First-principles data

According to DFT-LDA, MgY$_{3}$O (Pm$\bar{3}$m) has a formation energy of -1.4 eV per atom.

At the r2SCAN+SOC level, SrAgPtSi2 (I-4m2) shows a formation energy of -0.6 eV per atom.

At the SevenNet-l3i5 (machine-learned potential) level, Hf$_{3}$NbCN$_{3}$ (Pm$\bar{3}$m) shows a formation energy of -1.4 eV per atom.

At the GGA-PBEsol level, Mg5S2Se3 (Imm2) shows a formation energy of -1.3 eV per atom.

According to HSE, NaBeP (P6$_{3}$/mmc) has a formation energy of -0.5 eV per atom.

According to GGA-PBEsol, Ba$_{2}$OsBiO$_{6}$ (R$\bar{3}$) (remark: not the ground state) has a formation energy of -1.9 eV per atom.

According to GGA-PBEsol, Au$_{4}$AgSn$_{3}$ (Pmm2) has a formation energy of -0.1 eV per atom.

According to rev-vdW-DF2, Zr$_{3}$Te$_{2}$ (I4/mmm) (remark: doubtful: it includes the strain energy of another functional's geometry) has a formation energy of -0.7 eV per atom.

According to r²SCAN, Cs3Li3Sb2 (R-3m) has a formation energy of -0.6 eV per atom.

According to optPBE-vdW, ZrTiTa$_{4}$Mo$_{6}$ (C2/m) has a formation energy of -0.1 eV per atom.

According to GGA-PBEsol, Li$_{2}$AgAsS$_{4}$ (I$\bar{4}$2m) has a formation energy of -0.6 eV per atom.

According to SCAN, Na3N (Pm-3m) (remark: doubtful: it includes the strain energy of another functional's geometry) has a formation energy of 0.2 eV per atom.

At the vdW-DF level, SrLuPt$_{2}$Ga$_{2}$ (P$\bar{3}$m1) (remark: doubtful: it includes the strain energy of another functional's geometry) shows a formation energy of -1.0 eV per atom.

At the PET-OMat-S (machine-learned potential) level, Sn$_{2}$SiGe$_{3}$ (P3m1) shows a formation energy of 0.1 eV per atom.

According to SCAN, InGa$_{2}$Al$_{3}$Sb$_{6}$ (Pmm2) (remark: doubtful: it includes the strain energy of another functional's geometry) has a formation energy of -0.2 eV per atom.

According to GGA-PBEsol, Ru$_{3}$As$_{10}$P$_{2}$ (P$\bar{1}$) has a formation energy of -0.2 eV per atom.

According to PET-MAD-S 1.6 (machine-learned potential), WSi (P213) has a formation energy of -0.2 eV per atom.

At the HSE level, BaSrZrNbO$_{6}$ (F$\bar{4}$3m) (remark: doubtful: it includes the strain energy of another functional's geometry) shows a formation energy of -3.1 eV per atom.

At the vdW-DF2 level, Al$_{3}$P$_{2}$As (P6$_{3}$mc) shows a formation energy of -0.8 eV per atom.

At the GGA-PBEsol level, GaAlPN (Pmm2) shows a formation energy of -0.5 eV per atom.

At the DFT-LDA level, Ni$_{3}$In$_{2}$Bi (P$\bar{6}$m2) (remark: doubtful: it includes the strain energy of another functional's geometry) shows a formation energy of -0.1 eV per atom.

According to SevenNet-l3i5 (machine-learned potential), Zn$_{8}$Al (I4/mmm) has a formation energy of 0.0 eV per atom.

At the r²SCAN level, CrCu$_{5}$ (Cmmm) (remark: not the ground state) shows a formation energy of 0.1 eV per atom.

At the r2SCAN+rVV10 level, Tl4H4TeSe3 (P1) (remark: doubtful: it includes the strain energy of another functional's geometry) shows a formation energy of -0.1 eV per atom.

At the r²SCAN level, RbCdAs (P4/nmm) shows a formation energy of -0.5 eV per atom.

According to r²SCAN, V$_{3}$CrB$_{8}$ (P6/mmm) has a formation energy of -0.7 eV per atom.

According to PET-OMAD-S (machine-learned potential), BeZnSe$_{2}$ (I$\bar{4}$2d) has a formation energy of -0.7 eV per atom.

According to SCAN, TaVPd$_{2}$Al$_{2}$ (P$\bar{4}$m2) has a formation energy of -0.4 eV per atom.

According to r²SCAN, CaPd5Si (P4/mmm) has a formation energy of -0.6 eV per atom.

At the N12 level, Sc$_{3}$AuIn$_{2}$ (P4/mmm) shows a formation energy of -0.5 eV per atom.

According to GGA-PBEsol, RbNaAg$_{2}$Se$_{2}$ (P$\bar{3}$m1) has a formation energy of -0.6 eV per atom.

At the DFT-LDA level, MgGeAsP (I2$_{1}$2$_{1}$2$_{1}$) shows a formation energy of -0.3 eV per atom.